MgZn5Se3Te3 (P3m1) by PBE+D3(BJ) -> direction-averaged hole mass m_h (harmonic mean) 0.230 mₑ